{"formula": "film of CrB-type TaB(111) on trigonal Ge2As2Te5(0001)", "xc": "r2SCAN+rVV10", "minimum atom–atom distance between film and substrate [Å]": 2.33, "interface dipole potential [eV]": 0.11}
{"formula": "crystalline TaTi on amorphous ZrO2 with 2 O/nm² between them", "xc": "r²SCAN", "remark": "a learned potential made the glass", "Φm,vac (separated metal slab) [eV]": 4.291, "unrelaxed Wad [J/m^2]": 4.174}
{"formula": "cubic CdSe(110)/cubic InAs(110) stack, fit 2", "xc": "HSE", "remark": "this method missed its lab check", "barrier height for holes going from CdSe to InAs [eV]": -0.92, "barrier height for electrons going from InAs to CdSe [eV]": 0.18}
{"formula": "hexagonal WN(10-12) contact to β-SiB3(100)", "xc": "r2SCAN+rVV10 with HSE06 band edges", "remark": "this method failed a lab check: a barrier's change between two metals on one substrate", "Schottky barrier height for electrons [eV]": 0.77, "Schottky barrier height for holes [eV]": 1.42}
{"formula": "YAu/Si(100) interface", "xc": "r²SCAN", "interface energy E_int [J/m^2]": 0.21}
{"formula": "IrGa on c-BN(110)", "xc": "r2SCAN with HSE06 band edges", "remark": "this method failed its lab check", "Schottky barrier height for electrons [eV]": 2.53, "Schottky barrier height for holes [eV]": 3.25}
{"formula": "Ba(110) on SrO(001) (rock salt structure)", "xc": "r2SCAN+rVV10 with HSE06 band edges", "Schottky barrier height for electrons [eV]": 0.75}
{"formula": "film of δ-NbN(100) on orthorhombic BaTiO3(100)", "xc": "r2SCAN+rVV10", "minimum atom–atom distance between film and substrate [Å]": 2.06, "interface dipole potential [eV]": -1.16}
{"formula": "tetragonal AlGaAs2(100) [zincblende (110)]/tetragonal ZnGeAs2(110) stack", "xc": "r2SCAN+rVV10 with HSE06 band edges", "remark": "not checked against measurements", "barrier height for holes going from AlGaAs2 to ZnGeAs2 [eV]": -0.37, "barrier height for electrons going from ZnGeAs2 to AlGaAs2 [eV]": 0.36}
{"formula": "R-3c IrF3(11-20) on P-3m1 Mg3Sb2(10-11)", "xc": "r2SCAN+rVV10 with HSE06 band edges", "barrier height for holes going from IrF3 to Mg3Sb2 [eV]": -1.75, "barrier height for electrons going from Mg3Sb2 to IrF3 [eV]": 0.96}
{"formula": "Ge in place of Ga at the interface of Al(001) on GaAs(001), ending in As", "case": "1.56×10¹⁴ per cm²", "xc": "HSE", "remark": "an idealized interface; the same calculation in r2SCAN failed its lab check on Si and Ge", "change in electron barrier height upon doping [eV]": -0.52}
{"formula": "film of orthorhombic Bi2TeO6(010) on monoclinic YTaO4(001)", "xc": "r2SCAN+rVV10", "ideal work of separation [J/m^2]": 2.19, "minimum atom–atom distance between film and substrate [Å]": 2.10, "interface dipole potential [eV]": -0.32}
{"formula": "Nb3In/c-BN(110) interface", "xc": "r²SCAN", "interface energy E_int [J/m^2]": 3.37}
{"formula": "largely disordered Pb/amorphous ZrO2 gate stack, with 4.5 O/nm² at the interface", "xc": "r2SCAN with HSE06 band edges", "remark": "a learned potential made the glass; doubtful", "Schottky barrier height for holes [eV]": 3.368}
{"formula": "film of half-Heusler YPtSb(110) on rhombohedral NaErS2(10-14)", "xc": "r2SCAN+rVV10", "ideal work of separation [J/m^2]": 0.90, "minimum atom–atom distance between film and substrate [Å]": 2.55, "interface dipole potential [eV]": 0.57}
{"formula": "Ir3Pb/amorphous ZrO2 gate stack", "xc": "r²SCAN", "remark": "a learned potential made the glass; this method failed a lab check: effective work function on HfO₂", "effective workfunction Φ_eff [eV]": 4.418}
{"formula": "Zr5Si3/ZnO(10-10) interface", "xc": "r2SCAN with HSE06 band edges", "remark": "this method failed its lab check", "Schottky barrier height for electrons [eV]": -0.59, "Schottky barrier height for holes [eV]": 3.09}
{"formula": "film of bcc Nb(100) on cubic SrS(100)", "xc": "r2SCAN+rVV10", "remark": "this method failed a lab check: work of separation", "ideal work of separation [J/m^2]": 1.13}
{"formula": "Zn0.6875Cd0.3125S0.375Te0.625/ZnTe heterojunction grown on ZnTe(001)", "xc": "HSE06 with spin–orbit coupling", "barrier height for electrons going from Zn0.6875Cd0.3125S0.375Te0.625 to ZnTe [eV]": 0.709, "barrier height for holes going from Zn0.6875Cd0.3125S0.375Te0.625 to ZnTe [eV]": -0.208, "calculated Eg(Zn0.6875Cd0.3125S0.375Te0.625) [eV]": 1.488, "calculated Eg(ZnTe) [eV]": 1.989}
{"formula": "Ba0.5Sr0.5HfO3/SrZrO3 on LaIn0.5Y0.5O3(001)", "xc": "a dielectric-dependent hybrid with spin–orbit coupling", "remark": "this method failed a lab check: barrier for electrons", "barrier height for electrons going from Ba0.5Sr0.5HfO3 to SrZrO3 [eV]": -0.198}
{"formula": "Mo2C/InAlP2(110) interface", "xc": "r2SCAN with HSE06 band edges", "remark": "this method failed a lab check: a barrier's change between two contacts on one III–V crystal; this method failed a lab check: a barrier's change between two nitrides or other such compounds on Si or Ge", "Schottky barrier height for electrons [eV]": 0.83, "Schottky barrier height for holes [eV]": 1.40}
{"formula": "film of pyrite CoS2(100) on monoclinic InGa3N4(010) [wurtzite (11-20)]", "xc": "r2SCAN+rVV10", "remark": "this method failed a lab check: work of separation", "ideal work of separation [J/m^2]": 1.63}
{"formula": "film of orthorhombic YAlO3(001) on rutile IrO2(100)", "xc": "r2SCAN+rVV10", "remark": "an idealized interface; this method failed its lab check", "inverse interface capacitance (electronic response only) [m²/F]": 1.4, "EOT increase with ions held fixed [Å]": 0.5}
{"formula": "Si1−xGex (x = 0.875)/AlAs heterojunction grown on Ge(110)", "xc": "HSE06 with spin–orbit coupling", "remark": "this method failed a lab check: barrier for electrons", "barrier height for electrons going from Si0.125Ge0.875 to AlAs [eV]": 0.018}